DFT results

Ti4Cu2O (Fd-3m), Ni substituting for Cu, 1 in 8 by PBEsol -> mean density of states in a window of roughly ±0.4 eV centred on E_F 0.918 states/eV per atom, spin polarisation of the electronic states near the Fermi level -3.26 %, net μ_spin per cell 2.596 μB, largest single-site spin moment (m_max) 0.186 μB
ZrPd2Cu, (100) film, about 8 Å thick ({110} on the underlying tetragonal axes) by PBEsol -> mean density of states in a window of roughly ±0.2 eV centred on E_F 0.888 states/eV per atom
monoclinic CuAg3Au4O8 (Pm) by LDA (remark: doubtful: it includes the strain energy of another functional's geometry) -> mixing energy relative to AgAuO2 and CuAuO2 in the P21/m structure 18.66 meV/atom
rhombohedral Co2Sb3 (10-11) surface (R-3c), 7.9 Å film by PBEsol -> vacuum work function 4.60 eV
orthorhombic CaMn2NAs (Cmcm), neutral As_N center, 30-atom cell, from the pure elements by SevenNet-0 (machine-learned potential) -> defect formation energy 0.79 eV
orthorhombic Y3Sc2InN6 (010) surface (Cmmm), 14.2 Å film by HSE06 -> surface energy 1.07 J m⁻²
tetragonal SiC (P4_2/mnm) by r2SCAN -> harmonic average of the effective mass of holes over crystal directions 0.546 m₀, polycrystalline shear modulus in the Voigt-Reuss-Hill approximation 160.7 GPa, aggregate Young's modulus Y (VRH) 385.3 GPa, elastic constant C11 392.8 GPa, elastic constant C12 125.7 GPa, elastic constant C13 84.65 GPa [experiment: SiC (4H, P63mc): hole mass 1 m_e (300 K); SiC (hexagonal (α), P63mc): shear modulus 168.3 GPa (293 K); SiC (α, P63mc): Young's modulus 440 GPa (particles)]
monoclinic Ge2SnTe4 (110) surface (C2/m), 7.7 Å film by MS1 (remark: doubtful: it includes the strain energy of another functional's geometry) -> surface energy 0.22 J m⁻²